Calculated properties

[r2SCAN] HfLi₂N₂ in #164: elastic modulus c11 = 391 GPa, elastic modulus c12 = 68.0 GPa, elastic modulus c13 = 57.0 GPa, elastic modulus c33 = 218 GPa, elastic modulus c44 = 116 GPa, elastic modulus c14 = -21.2 GPa
[r2SCAN+rVV10] IrBi₃S₆ in #11: elastic modulus c11 = 67.9 GPa, elastic modulus c12 = 25.2 GPa, elastic modulus c13 = 21.6 GPa, elastic modulus c22 = 126 GPa, elastic modulus c23 = 26.9 GPa, elastic modulus c33 = 53.9 GPa
[r2SCAN] Cu₄ZrMg₃ in #166: elastic modulus c11 = 163 GPa, elastic modulus c12 = 51.0 GPa, elastic modulus c13 = 47.9 GPa, elastic modulus c33 = 169 GPa, elastic modulus c44 = 30.9 GPa, elastic modulus c14 = -19.1 GPa
[r2SCAN+rVV10] Ca₂SrSe₃ in #164: elastic modulus c11 = 94.3 GPa, elastic modulus c12 = 25.9 GPa, elastic modulus c13 = 33.2 GPa, elastic modulus c33 = 88.1 GPa, elastic modulus c44 = 42.6 GPa, elastic modulus c14 = 10.7 GPa